Calculated properties

elementary step SiI(CH3)3* + * → SiI(CH3)2* + CH3* on Mo(110) | rev-vdW-DF2 (remark: this method missed its lab check; the path may rise further; only an estimate, as no saddle converged; further bonds break past the saddle; the top lies below the separated reactants or products) | forward barrier E_a,fwd, referenced to the adsorbed reactant: 0.34 eV | saddle-point energy with respect to the gaseous reactant: -0.80 eV
surface reaction C6H6(ads) → cyclo[CCHCHCHCHCH](ads) + H(ads) on Ru(10-11) | r2SCAN+rVV10//rev-vdW-DF2 (remark: the same calculation in rev-vdW-DF2 missed its lab check) | forward barrier E_a,fwd, referenced to the adsorbed reactant: 0.60 eV | saddle-point energy with respect to the gaseous reactant: -2.48 eV
reaction MoH(Cp)* → Mo(Cp)* + H* on Si-terminated hexagonal MoSi2(10-11) | r2SCAN+rVV10//rev-vdW-DF2 (remark: the same calculation in rev-vdW-DF2 missed its lab check) | forward barrier E_a,fwd, referenced to the adsorbed reactant: 0.75 eV
the reaction SiF3* → SiF2* + F* on Rh(211) | rev-vdW-DF2 (remark: this method missed its lab check) | forward barrier E_a,fwd, referenced to the adsorbed reactant: 0.76 eV
the reaction IrO(CH2CHCH2)* → IrO* + CH2CHCH2* on Ir(111) | rev-vdW-DF2 (remark: this method missed its lab check) | forward barrier E_a,fwd, referenced to the adsorbed reactant: 0.41 eV
the reaction TiCpCl2* → TiCpCl* + Cl* on Si-terminated C49-TiSi2(021) (axes a < c < b) | r2SCAN+rVV10//rev-vdW-DF2 (remark: the same calculation in rev-vdW-DF2 missed its lab check; the surface itself rearranges; a much lower path may exist) | forward barrier E_a,fwd, referenced to the adsorbed reactant: 1.01 eV